{"formula": "alpha-quartz GeO2", "sg": "P3121", "xc": "DFT (PBEsol)", "mean electron effective mass [electron masses]": 0.40}
{"formula": "aluminum(II) oxide", "sg": "Imm2, no. 44", "case": "-2% (010) biaxial strain", "xc": "TASK", "remark": "doubtful", "mean electron effective mass [electron masses]": 0.59}
{"formula": "Mg2CdCl6", "sg": "C2/m", "xc": "TASK", "mean electron effective mass [electron masses]": 0.95}
{"formula": "Na2RbCsSeS", "sg": "Amm2, no. 38", "xc": "DFT (r2SCAN)", "mean electron effective mass [electron masses]": 0.28}
{"formula": "Zn4HgSeTe4", "sg": "Cm, no. 8", "xc": "vdW-DF-cx", "mean electron effective mass [electron masses]": 0.06}
{"formula": "CO2", "sg": "P42/mnm", "xc": "MVS", "mean electron effective mass [electron masses]": 0.71}
{"formula": "Mg4SrO5", "sg": "C2/m, no. 12", "case": "(001)-plane biaxial strain: +4.5%, cell clamped out of plane", "xc": "DFT (PBEsol)", "mean electron effective mass [electron masses]": 0.31}
{"formula": "KPH", "sg": "P1", "case": "+3% uniaxial strain along [100]", "xc": "DFT (r2SCAN)", "remark": "doubtful: this method may have relaxed the cell to another structure than the given one", "mean electron effective mass [electron masses]": 0.52}
{"formula": "C2H8N4O3", "sg": "P21/c, no. 14", "case": "at p = 1 GPa", "xc": "rVV10", "mean electron effective mass [electron masses]": 1.62}
{"formula": "Zn4SSe2Te", "sg": "R3m, no. 160", "xc": "DFT (r2SCAN)", "mean electron effective mass [electron masses]": 0.14}
{"formula": "Al4As3Sb", "sg": "P-4m2", "xc": "DFT-LDA", "mean electron effective mass [electron masses]": 0.17}
{"formula": "PbCd2S3", "sg": "P-3m1, no. 164", "case": "lattice parameters set to Mg2PbS3 values", "xc": "DFT (r2SCAN)", "mean electron effective mass [electron masses]": 0.23}
{"formula": "Ag3TlZrS4", "sg": "P-43m", "case": "+1% biaxial strain in the (001) plane", "xc": "rMGGAC", "mean electron effective mass [electron masses]": 0.70}
{"formula": "InBr2I", "sg": "P63/mmc, no. 194", "xc": "MVS", "mean electron effective mass [electron masses]": 0.90}
{"formula": "InScYN3", "sg": "Imm2, no. 44", "case": "+0.75% uniaxial strain parallel to [001]", "xc": "DFT (PBEsol)", "mean electron effective mass [electron masses]": 0.38}
{"formula": "C6H10N4O", "sg": "P-1, no. 2", "xc": "r2SCAN+rVV10", "mean electron effective mass [electron masses]": 2.61}